Calculated properties

| formula | symmetry | case | method | remark | result |
|---|---|---|---|---|---|
| Pd(111) (clean surface) | - | C atom (in C2H5Zn; bonded to 2 H, C and Zn) of the adsorbed product of the step ZnEt2 → ZnEt* + Et*, adsorption density 0.95 nm⁻² | r²SCAN ΔSCF on r²SCAN+rVV10 geometries | its lab check passed, but had no case like this; the product may have lower forms | EB(C 1s) (EF = 0, calibrated to one experimental line) 282.86 eV |
| BN | F-43m, cubic | H_i-V_B complex, charge 0, spin 1, about C3v symmetry, nucleus: N with 4 B at 1.56 to 1.58 Å, 2.46 Å from the atom with the most spin, mean of 6 alike | HSE06 | - | PAW-sphere p spin population of the atom 0.029 electrons |